{"compound": "Pd7PbP2", "space_group": "I4/mmm", "system": "+2.4% biaxial strain in the (001) plane", "method": "PBEsol", "E(ε) − E(0) [meV/atom]": 15.48, "average in-plane stress (tensile positive) [GPa]": 6.219}